At the r²SCAN level, monoclinic Zr4ZnO2 in P21/m shows a lattice constant a of 3.476 Å, a lattice constant b of 11.26 Å and a lattice constant c of 5.793 Å. At the r²SCAN level, substitutional Bi on the Ge site (site 2 of 3) in orthorhombic Ge2Si in C2221 (substitution level 1/32) shows a lattice constant a of 8.346 Å, a lattice constant b of 8.358 Å, a lattice constant c of 6.967 Å, a mean distance from the doped site to its 4 nearest neighbours of 2.723 Å and a change in volume per atom of 1.535 %. According to r²SCAN, substitutional Ge on the Sb site in orthorhombic CeIrSb in Pnma (substitution level 1/8) has a lattice constant a of 7.256 Å, a lattice constant b of 4.543 Å, a lattice constant c of 7.893 Å, a mean distance from the doped site to its 4 nearest neighbours of 2.628 Å and a change in volume per atom of -1.377 %. At the r²SCAN level, substitutional Si on the Co site (12-fold site) in cubic tetracobalt nitride (Co4N) in Pm-3m (substitution level 1/28) shows a lattice constant a of 3.702 Å, a mean distance from the doped site to its 12 nearest neighbours of 2.562 Å and a change in volume per atom of -0.210 %. According to r²SCAN, substitutional Te on the Sb site in tetragonal CdSb2 in I4122 (substitution level 1/16) has a lattice constant a of 8.694 Å, a lattice constant c of 5.168 Å, a mean distance from the doped site to its 4 nearest neighbours of 2.984 Å and a change in volume per atom of 1.339 %. At the r²SCAN level, substitutional In on the Hg site (2-fold site) in triclinic Hg2OCl in P-1 (substitution level 1/16) shows a lattice constant a of 6.048 Å, a lattice constant b of 6.785 Å, a lattice constant c of 9.609 Å, a mean distance from the doped site to its 2 nearest neighbours of 2.044 Å and a change in volume per atom of 1.109 %. At the r²SCAN level, tetragonal Mo3B2 in P4/mbm shows a lattice constant a of 6.013 Å and a lattice constant c of 3.154 Å. In experiments on it, a = 6, c = 3.15 Å (U3Si2 type). At the r²SCAN level, trigonal Zr2Pd4ZnAl in P-3m1 shows a lattice constant a of 4.282 Å, a lattice constant c of 8.570 Å, a density of 8.547 g/cm³, a mean distance to the nearest neighbour of 2.644 Å and a shortest distance between two atoms of 2.579 Å. According to r²SCAN, substitutional B on the Al site (site 2 of 3) in monoclinic ordered In0.5Al0.5N in Cm (substitution level 1/8) has a lattice constant a of 10.62 Å, a lattice constant b of 6.697 Å, a lattice constant c of 7.709 Å and a change in volume per atom of -1.062 %. According to r²SCAN, monoclinic SrAg6Zn6 in C2/m has a lattice constant a of 10.60 Å, a lattice constant b of 9.368 Å and a lattice constant c of 5.162 Å. According to r²SCAN, substitutional Sc on the Y site in trigonal YPdZn in P31m (substitution level 1/9) has a lattice constant a of 7.249 Å, a lattice constant c of 3.811 Å, a mean distance from the doped site to its 11 nearest neighbours of 3.005 Å and a change in volume per atom of -1.312 %. According to r²SCAN, tetragonal Au5AgGa in P4/mmm has a lattice constant a of 4.170 Å and a lattice constant c of 7.246 Å. According to r²SCAN, Zn substituting for Ga (site 1 of 4) in La2AgGa10 in C2/m (1 in 40) has a lattice constant a of 6.363 Å, a lattice constant b of 6.360 Å, a lattice constant c of 13.21 Å, a mean distance from the doped site to its 4 nearest neighbours of 2.584 Å and a change in volume per atom of -0.302 %. According to r²SCAN, Li substituting for Ni in NiCuSn2 in Pmma (1 in 8) has a lattice constant a of 5.053 Å, a lattice constant b of 4.046 Å, a lattice constant c of 7.040 Å, a mean distance from the doped site to its 9 nearest neighbours of 2.668 Å and a change in volume per atom of -0.041 %. At the r²SCAN level, substitutional Li on the Ag site in tetragonal Ag4In in I4/m (3.12% Li substitution) shows a lattice constant a of 6.538 Å, a lattice constant c of 4.226 Å, a mean distance from the doped site to its 12 nearest neighbours of 2.926 Å and a change in volume per atom of -0.410 %. At the r²SCAN level, substitutional Si on the C site in triclinic Y4CTe2 in P-1 (substitution level 1/5) shows a lattice constant a of 3.970 Å, a lattice constant b of 6.394 Å, a lattice constant c of 8.072 Å, a mean distance from the doped site to its 6 nearest neighbours of 2.719 Å and a change in volume per atom of 2.210 %. According to r²SCAN, substitutional P on the N site in tetragonal Sr2RhPtN in P4/mmm (substitution level 1/6) has a lattice constant a of 5.408 Å, a lattice constant c of 3.815 Å, a mean distance from the doped site to its 2 nearest neighbours of 2.118 Å and a change in volume per atom of 4.736 %. According to HSE06, orthorhombic ordered Mg0.5Cd0.5O in Pmmn has a lattice constant a of 3.122 Å, a lattice constant b of 4.496 Å, a lattice constant c of 6.405 Å, a density of 6.232 g/cm³, a mean distance to the nearest neighbour of 2.146 Å and a shortest distance between two atoms of 2.087 Å. According to HSE06, PdTe2O5 in C2/c has a lattice constant a of 12.49 Å, a lattice constant b of 5.535 Å and a lattice constant c of 7.703 Å. According to r²SCAN, substitutional K on the Ba site in rhombohedral barium hexafluoroiridate(IV) (BaIrF6) in R-3m (substitution level 1/8) has a lattice constant a of 7.498 Å, a lattice constant c of 7.266 Å, a mean distance from the doped site to its 12 nearest neighbours of 2.893 Å and a change in volume per atom of 0.291 %. According to r²SCAN, tetragonal Pd3CuZn2 in P4/mmm has a lattice constant a of 3.044 Å and a lattice constant c of 8.880 Å. At the r²SCAN level, substitutional Pb on the Hf site (site 2 of 2) in trigonal Hf3Ta2NbC6 in P-3m1 (substitution level 1/9) shows a lattice constant a of 3.222 Å, a lattice constant c of 15.98 Å, a mean distance from the doped site to its 6 nearest neighbours of 2.432 Å and a change in volume per atom of 1.838 %. According to r²SCAN, substitutional Sn on the Ga site (site 8 of 8) in triclinic ordered GaAs0.75Sb0.25 in P1 (substitution level 1/16) has a lattice constant a of 4.115 Å, a lattice constant b of 7.150 Å, a lattice constant c of 14.08 Å, a mean distance from the doped site to its 4 nearest neighbours of 2.672 Å and a change in volume per atom of 2.292 %. According to r²SCAN, tetragonal HfMoO4 in I41/amd has a lattice constant a of 4.994 Å and a lattice constant c of 9.993 Å.